compound & symmetry & method & average atomic volume at the MLIP-relaxed geometry [Å³/atom] & formation energy from geometry optimization with a machine learning interatomic potential alone [eV atom⁻¹] & distance to the convex hull for the structure optimised solely with a machine-learnt potential [meV per atom] \\
\hline
Y4RuTe3 & I4/mmm & a learned potential, which relaxed it where DFT didn't & 27.90 & -1.129 & 134 \\
LaMgOsH6 & F-43m & a learned potential, which relaxed it where DFT didn't & 10.23 & -0.346 & 117 \\
Sc2HfMo & Fm-3m & a learned potential, which relaxed it where DFT didn't & 20.27 & 0.332 & 390 \\
ZrCuSn & P6_3mc & a learned potential, which relaxed it where DFT didn't & 18.37 & -0.475 & 8 \\